Computed values

When Gd₃CI₃ in P2₁/m is calculated with r²SCAN+rVV10, the elastic constant C11 is 69.3 GPa, the elastic constant C12 is 26.7 GPa, the elastic constant C13 is 17.0 GPa, the elastic constant C22 is 96.9 GPa, the elastic constant C23 is 9.7 GPa and the elastic constant C33 is 60.2 GPa.
When LiTl₂US₄ in P2/m is calculated with r²SCAN, the calculated minimum direct band gap is 1.01 eV and the calculated band gap including spin-orbit coupling is 0.65 eV.